Computed values

bare anatase TiO2(101), surface Ti atom (bonded to 5 O, and to O of the adsorbate; 0.7 Å below the adsorbate-free surface's top heavy atom) beside intact adsorbed EtOH, coverage 0.86 per nm² by HSE06 ΔSCF on r2SCAN+rVV10 geometries (remark: less sure for a transition metal in a compound) -> titanium 2p3/2 core-electron binding energy shift (ΔCEBE) from the same level in the substrate 0.03 eV
bare, unpassivated (001) surface of the C54 polymorph of TiSi₂, surface Ti atom (bonded to 8 Si, and to N of the adsorbate; 0.2 Å above the adsorbate-free surface's top heavy atom) beside intact adsorbed Zr(NMe2)4, adsorbed at a surface density of 0.64 × 10¹⁴ per cm² by RPBE ΔSCF on r2SCAN+rVV10 geometries (remark: its lab check passed, but had no case like this; the thin slab distorts; the surface is metastable, as it has a lower form; a bond of the surface opens) -> titanium 2p3/2 core-electron binding energy shift (ΔCEBE) from the same level in the substrate 0.64 eV
hydroxylated α-Al2O3(0001), with 15.3 bridging OH per nm², Ti atom (bonded to 4 O, and to O of the surface) of intact adsorbed Ti(OEt)4, coverage 0.73 per nm² by PBEsol ΔSCF on r2SCAN+rVV10 geometries (remark: not checked against measurements; less sure, as electrons probably drifted into a level that the hole pulls down; less sure for a transition metal in a compound) -> core-level Ti 2p3/2 binding-energy shift (relative to Ti bonded to 4 O in gaseous Ti(OEt)4) -0.38 eV
pristine TiN (100) facet, surface Ti atom (bonded to 5 N, and to Cl of the adsorbate; level with the adsorbate-free surface's top heavy atom; one of 5 alike) beside the adsorbed product of the step WCl5 → WCl4* + Cl*, adsorbed at a surface density of 0.86 × 10¹⁴ per cm² by PBEsol ΔSCF on r2SCAN+rVV10 geometries (remark: its lab check passed, but had no case like this; may be in another magnetic state; the product may have lower forms) -> titanium 2p3/2 core-electron binding energy shift (ΔCEBE) from the same level in the substrate 0.18 eV
hydroxyl-terminated bixbyite In₂O₃(111) with 3.4 bridging OH groups per square nanometer, Ti atom (in C6H18N3Ti; bonded to 3 N, and to O of the surface) of the adsorbed product of the step O-H* + Ti(NMe2)4 → O-Ti(NMe2)3* + HNMe2, adsorbed at a surface density of 0.56 × 10¹⁴ per cm² by r2SCAN ΔSCF on r2SCAN+rVV10 geometries (remark: not checked against measurements; the product may have lower forms; less sure for a transition metal in a compound) -> core-level Ti 2p3/2 binding-energy shift (relative to Ti bonded to 4 N in gaseous Ti(NMe2)4) -0.11 eV, initial-state part of the Ti 2p3/2 shift (relative to Ti bonded to 4 N in gaseous Ti(NMe2)4) 0.61 eV, final-state (screening) part of the Ti 2p3/2 shift (relative to Ti bonded to 4 N in gaseous Ti(NMe2)4) -0.72 eV